1. Mg6CoMnO8 (space group P4/mmm), at 300 K: r²SCAN+U cutoff frequency for 50% of the phonon heat transport in 100 nm grains 160 1/cm, cutoff frequency for 90% of the phonon heat transport in 100 nm grains 361 1/cm
2. LiSrPO₄ (lithium strontium orthophosphate) (space group P6₁, hexagonal), temp. 300 K: r²SCAN cutoff frequency for 50% of the phonon heat transport in 100 nm grains 56 1/cm, cutoff frequency for 90% of the phonon heat transport in 100 nm grains 158 1/cm
3. SrZnPF (space group P4/nmm, tetragonal), temp. 300 K: r²SCAN cutoff frequency for 50% of the phonon heat transport in 100 nm grains 76 1/cm, cutoff frequency for 90% of the phonon heat transport in 100 nm grains 164 1/cm
4. Na₂TeO₃ (sodium tellurate(IV)) (space group P2₁/c, monoclinic), temp. 300 K: r²SCAN cutoff frequency for 50% of the phonon heat transport in 100 nm grains 54 1/cm, cutoff frequency for 90% of the phonon heat transport in 100 nm grains 154 1/cm
5. M-fergusonite terbium orthoniobate, temp. 300 K: r²SCAN cutoff frequency for 50% of the phonon heat transport in 100 nm grains 86 1/cm, cutoff frequency for 90% of the phonon heat transport in 100 nm grains 363 1/cm
6. K₂Mo₂O₇ (dipotassium dimolybdate) (space group P-1, triclinic), temp. 300 K: r²SCAN cutoff frequency for 50% of the phonon heat transport in 100 nm grains 46 1/cm, cutoff frequency for 90% of the phonon heat transport in 100 nm grains 383 1/cm
7. AlF3 (space group P4/nmm), at 600 K: r²SCAN cutoff frequency for 50% of the phonon heat transport in 100 nm grains 112 1/cm, cutoff frequency for 90% of the phonon heat transport in 100 nm grains 453 1/cm
8. pyrochlore Sm₂Tc₂O₇, temp. 600 K: r²SCAN cutoff frequency for 50% of the phonon heat transport in 100 nm grains 62 1/cm, cutoff frequency for 90% of the phonon heat transport in 100 nm grains 262 1/cm
9. Sr₂Ca₂Bi₂O (space group I4/mmm, tetragonal), temp. 300 K: r²SCAN+rVV10 cutoff frequency for 50% of the phonon heat transport in 100 nm grains 59 1/cm, cutoff frequency for 90% of the phonon heat transport in 100 nm grains 211 1/cm
10. MnZrTe₃ (space group P2₁/m, monoclinic), temp. 300 K: r²SCAN+rVV10 cutoff frequency for 50% of the phonon heat transport in 100 nm grains 47 1/cm, cutoff frequency for 90% of the phonon heat transport in 100 nm grains 118 1/cm
11. RhSeF (space group C2/m, monoclinic), temp. 600 K: r²SCAN+rVV10 cutoff frequency for 50% of the phonon heat transport in 100 nm grains 81 1/cm, cutoff frequency for 90% of the phonon heat transport in 100 nm grains 159 1/cm
12. half-Heusler ZrCoSb, temp. 600 K: r²SCAN cutoff frequency for 50% of the phonon heat transport in 100 nm grains 125 1/cm, cutoff frequency for 90% of the phonon heat transport in 100 nm grains 192 1/cm